| crystal | symmetry | method | remark | result |
|---|---|---|---|---|
| Mg3RhAu | Cmcm | r2SCAN | elastically unstable | elastic stiffness C44 66.1 GPa; elastic stiffness C55 -5.1 GPa; elastic stiffness C66 66.5 GPa |
| Zn5Ag4Rh | P4/mmm | r2SCAN | - | absorptive part of the interband relative permittivity at 3 eV 8.4; absorptive part of the interband relative permittivity at 5 eV 4.3 |